Calculations on MoOCl4/a-HfO2 with 6.7 surface OH groups per nm² (coverage 0.84 per nm², intact) with r2SCAN+rVV10 (remark: one small patch, and a learned potential made the glass; at best metastable, as a reacted form is lower in r2SCAN+rVV10; a bond of the surface opens) yield a shortest Cl-Hf bond length between adsorbate and surface of 2.86 angstrom, a shortest Mo-O bond length between adsorbate and surface of 1.84 angstrom, a shortest hydrogen bond donated by surface O-H groups, H···Cl distance of 1.96 angstrom, a largest change in d(Mo–Cl) from the free to the adsorbed molecule of 0.328 angstrom and a largest change in d(Mo–O) from the free to the adsorbed molecule of 0.027 angstrom.

Calculations on Si-terminated HfSi(210) (lattice constants b < c < a) with adsorbed SiHCl3 with rev-vdW-DF2 (remark: some starts fell apart, so it may be short-lived) yield a minimum adsorbate–surface Cl–Hf distance of 2.58 angstrom, a minimum adsorbate–surface Si–Hf distance of 2.61 angstrom, a minimum adsorbate–surface H–Hf distance of 1.95 angstrom, a d_max(Cl-Si) within the adsorbate of 2.33 angstrom and a Si–H bond length in the adsorbate of 1.69 angstrom.